DFT results

| Compound | Symmetry | Method | Remark | Alloy formation enthalpy from the P-43m parent compounds Cd4Se3S and Cd4Te3S [meV atom⁻¹] |
|---|---|---|---|---|
| Cd4TeSe2S | P-42m, no. 111 | HSE06 | doubtful: it includes the strain energy of another functional's geometry | 8.660 |